gaseous Ni(PF3)2, name: bis(trifluorophosphine)nickel; binary-encounter-Bethe (BEB) theory on Hartree-Fock orbitals with an ωB97M-V threshold (remark: not checked against measurements; its ionization threshold is unsure); total electron-impact ionization cross section at 10 eV: 0.196 Å²; total electron-impact ionization cross section at 12 eV: 0.558 Å²; total electron-impact ionization cross section at 15 eV: 1.15 Å²; total electron-impact ionization cross section at 20 eV: 2.36 Å²
phosphosilicate glass (PSG) with P:Si = 1:8 (Si32P4O74 model), reaction P=O + HCl → P(Cl)-OH of one molecule with one P=O bond, one 1.45 Å double bond taken as a low-TS, low-product site, its attacked P bound to 4 O and its double-bond O bound to 1 P; PBE0-D3(BJ) on r²SCAN+rVV10 geometries (remark: the glass is a bond-switching model); computed gamma-point energy gap of the simulation cell before exposure to the molecule: 7.79 eV; computed Γ-point band gap of the supercell in the pre-reaction complex: 7.17 eV; computed HOMO–LUMO gap of the product cell at Γ: 7.46 eV
SiH3CH3 adsorbed on Ru/Si-terminated CsCl-type RuSi(110) precovered with 8.2 CH3 per nm², simulation cell of 0.97 nm² in the surface plane; r²SCAN+rVV10//rev-vdW-DF2 (remark: the same calculation in rev-vdW-DF2 missed its lab check on clean surfaces; the surface itself rearranges; the layer rearranges into a higher form than its reference, and a lower one may exist; it may split as it lands); change in adsorbate binding energy from the clean surface (positive = weakened, negative = strengthened): 1.54 eV
Si2N2O in Cmc21, Ni on Si's site, charge -1, spin 3/2, about C1 symmetry, nucleus: Ni with 1 O at 1.78 Å and 3 N at 1.87 to 1.88 Å, part of the defect and with the most spin; DD-PBE0 on HSE06 geometries; N↑ − N↓ in the atom's Voronoi cell: 2.128 electrons
cubic scandia in Ia-3, No. 206, Ar_i; r²SCAN with HSE06 band edges (remark: the carriers may be the host's own; a lower state may be missing; a further charge may be stable); lowest thermodynamically stable charge state: -1 e
germanium-doped BP (F-43m) with a dopant concentration of 6.7×10²⁰ atoms/cm³ (1.56% of the boron replaced), neutral dopants on a regular lattice, r2SCAN cell of the dopant-free crystal, SOC off; LAK on r²SCAN geometries (remark: not checked against measurements); EF relative to the CB edge (undoped host, rigid bands, equal number of added electrons): 0.188 eV; g(EF) of the undoped host in the rigid-band model at equal electron concentration: 5.4e+21 per eV per cm³
zinc-blende gallium(III) phosphide in F-43m, No. 216, Hf_Ga, charge -1, spin 1, about C3v symmetry, nucleus: P with 4 Ga at 2.35 to 2.36 Å, 5.98 Å from the atom with the most spin, mean of 6 alike; r²SCAN on HSE06 geometries (remark: the isotropic part lacks core polarization); isotropic component of the phosphorus-31 hyperfine tensor: 13.2 MHz; axial hyperfine parameter b of phosphorus-31 (with A∥ = a + 2b): 0.91 MHz
diamond cubic Si in Fd-3m, Se on Si's site next to Te on Si's site, charge +1, spin 1/2, about C3v symmetry, nucleus: Si with 4 Si at 2.35 to 2.36 Å, 3.87 Å from the atom with the most spin, mean of 3 alike; PBEsol on HSE06 geometries (remark: probably depends on the cell's size; sensitive to the k-mesh); N↑ − N↓ in the atom's Voronoi cell: 0.009 electrons
CH3CH(CH3)O(ads) → CH3C(CH3)O(ads) + H(ads) on Ti5Si3(0001) with mixed Si/Ti termination; rev-vdW-DF2 (remark: not checked against measurements; the program warned about an electronic state); reaction energy E_rxn, non-interacting separate adsorbates: -0.48 eV
a-In-Zn-O (cation ratio In:Zn = 5:1), In atom (bonded to 5 O; to 6 O without the defect; 2.27 Å from the defect) at an O vacancy (charge +2; the missing O was bonded to 3 In; nearest metals In at 2.3 Å, In at 2.5 Å, In at 3.0 Å, In at 3.6 Å and In at 3.7 Å); DFT-r2SCAN (remark: not checked against measurements; a learned potential made the glass; includes a lasting rearrangement of the glass; without the cell's charged background, about 0.2 eV higher per unit of positive charge; with the core hole its sign may differ); initial-state contribution to the In 1s binding energy shift from the average over In atoms in the defect-free film: 0.02 eV; initial-state In 1s core-level shift (CLS) from the same atom's binding energy in the pristine structure: 0.40 eV
O vacancy in amorphous In-Ga-Sn-Zn oxide (In:Ga:Sn:Zn = 2:1:1:2), averaged over sites; DFT-r2SCAN (remark: a learned potential made the glass; not checked against measurements); Em,min for one vacancy hop, q = +2: 0.59 eV
a-Ga-Zn-O (cation ratio Ga:Zn = 1:5), Ga atom (bonded to 4 O; 2.87 Å from the defect) at an O vacancy (charge +2; the missing O was bonded to 2 Ga and 1 Zn; nearest metals Zn at 2.3 Å, Ga at 2.9 Å, Ga at 2.9 Å, Zn at 3.0 Å and Zn at 3.2 Å); DFT-r2SCAN (remark: not checked against measurements; a learned potential made the glass; includes a lasting rearrangement of the glass; without the cell's charged background, about 0.2 eV higher per unit of positive charge; with the core hole its sign may differ); initial-state contribution to the Ga 1s binding energy shift from the average over Ga atoms in the defect-free film: 0.07 eV; initial-state Ga 1s core-level shift (CLS) from the same atom's binding energy in the pristine structure: -0.10 eV
cubic yttria in Ia-3, No. 206, V_O–Ca_Y pair, ground-state configuration in each charge state; DFT-r2SCAN (remark: not checked against measurements); (0/+) level relative to the valence band maximum: 2.67 eV; pressure coefficient of the (+1/0) transition level relative to the valence band maximum: -7 meV/GPa; d[EC − ε(+1/0)]/dP: 34 meV/GPa
o-hafnia in Pca21, No. 29, V_O–Al_Hf pair, charge 0, spin 1/2, on the O site with 4 Hf at a mean 2.18 Å, about C1 symmetry, nucleus: Hf with 7 O at 2.06 to 2.25 Å, 3.75 Å from the atom with the most spin; PBEsol on HSE06 geometries (remark: the electron may be partly the host's own); N↑ − N↓ in the atom's Voronoi cell: 0.006 electrons
the reaction SiH3Cl* → SiH3* + Cl* on Ni/Si-terminated NiSi(111) precovered with 0.6 iPr-dad per nm², 1.54 nm² cell, iPr-dad: 1,4-diisopropyl-1,4-diazabutadiene; rev-vdW-DF2 (remark: this method missed its lab check on clean surfaces' barriers; the clean surface was searched harder than the layer; the saddle is mainly another motion than the bond's breaking; the clean surface's cell may differ in width; further bonds break past the saddle); ΔETS relative to the clean surface (gas-phase reference for both): -0.37 eV
HfZrO4 in Pc, La on Zr's site next to interstitial H, polar orthorhombic phase, Hf and Zr in alternate (001) planes, charge -1, spin 1/2, about C1 symmetry, nucleus: La with 8 O at 2.21 to 2.93 Å and 1 H at 2.94 Å, part of the defect, 4.03 Å from the atom with the most spin; DFT-HSE06 (remark: hardly checked against measurements for such a metal; this charge is never the stable one; the isotropic part lacks core polarization); isotropic part of the ¹³⁹La hyperfine tensor: -1.63 MHz; lanthanum-139 axial hyperfine parameter b (with A∥ = a + 2b): 0.16 MHz
the reaction AlH3(N(CH3)3)* → AlH3* + N(CH3)3* on Al/Co-terminated CoAl(110) precovered with 6.6 Cl per nm², 0.91 nm² cell; RPBE//rev-vdW-DF2 (remark: the clean surface was searched harder than the layer; no saddle was found on the path); difference in the proposed energy profile's maximum, precovered minus clean surface, with the gas phase as energy zero: 0.99 eV
gaseous nPrNH2, name: propylamine; binary-encounter-Bethe (BEB) theory on G0W0 levels//ωB97X-D3(BJ) (remark: not checked against measurements); peak position of the electron-impact ionization cross section: 74 eV
a-In-Zn-O (cation ratio In:Zn = 1:2), Zn atom (with a share of the trapped electrons; neighbours O at 2.01, 2.04 and 2.04 Å; nearest metal Zn at 2.45 Å; 1.74 Å from the defect) at an O vacancy holding one H (charge -1; as H on metal; the missing O was bonded to 4 Zn; nearest metals Zn at 1.7 Å, Zn at 1.7 Å, Zn at 1.9 Å, Zn at 2.3 Å and Zn at 3.2 Å); HSE06 ΔSCF on r²SCAN geometries (remark: not checked against measurements; a learned potential made the glass; it may ionize in a larger cell; metals trap two of the electrons, and in HSE06 such forms are almost never as stable as charge +1; without the cell's charged background, about 0.2 eV higher per unit of positive charge); EB(Zn 2p) − ⟨EB(Zn 2p, defect-free film)⟩: -0.13 eV
hexagonal La2O3 in P-3m1, N on O's site next to a vacancy of La, charge +4, at a 4-fold site of O, C1 symmetry; HSE06 at r²SCAN's lattice; average N–O bond length over 3 bonds to the defect N: 1.242 angstrom
V_O defect in amorphous In-Zn oxide, In/Zn = 1/3, S1 (153-atom structural model); DFT-r2SCAN (remark: a learned potential made the glass; not checked against measurements; corrected for the glass's own relaxation); long-range Em from the lowest-energy site in the +2 charge state: 1.48 eV
a-In-Zn-O (cation ratio In:Zn = 1:1), O atom (bonded to 1 In and 3 Zn; 3.20 Å from the defect) at an O vacancy holding one H (charge +1; as H on metal; the missing O was bonded to 1 In and 2 Zn; nearest metals Zn at 1.8 Å, In at 2.1 Å, Zn at 2.4 Å, Zn at 3.4 Å and Zn at 3.5 Å); DFT-r2SCAN (remark: such values missed their lab check; a learned potential made the glass; the structure isn't a minimum in HSE06); ¹⁷O QCC (C_Q): 2.60 MHz; EFG asymmetry parameter η: 0.33
reaction Mo(N(CH3)2)* + H* → Mo* + HN(CH3)2* on Mo/Si-terminated tetragonal MoSi2(110); optB88-vdW//rev-vdW-DF2 (remark: the same calculation in rev-vdW-DF2 missed its lab check; the saddle is only one stage's, and another may be higher; DFT didn't follow the whole path); Ea relative to separately adsorbed reactants: 0.90 eV
amorphous In-Ga-Zn oxide (In:Ga:Zn = 3:1:1), O atom (bonded to 3 In and 1 Ga; 3.73 Å from the defect) at an O vacancy (charge 0; the missing O was bonded to 2 In, 1 Ga and 1 Zn; nearest metals Ga at 1.4 Å, In at 2.0 Å, In at 2.2 Å, Zn at 2.6 Å and Ga at 3.2 Å); DFT-r2SCAN (remark: such values missed their lab check; a learned potential made the glass; it may ionize in a larger cell); ¹⁷O QCC (C_Q): -1.92 MHz; EFG asymmetry parameter η: 0.17